A neutral Pt vacancy defect (Vac(Pt)) (site 2 of 4) in tetragonal MoPt9In2 in P4/mmm (24-atom simulation cell) was studied in r2SCAN, where its mean radial shift ⟨Δr⟩ of the defect's first neighbours (negative if inward) equals -0.042 Å and its max. displacement of host atoms equals 0.166 Å.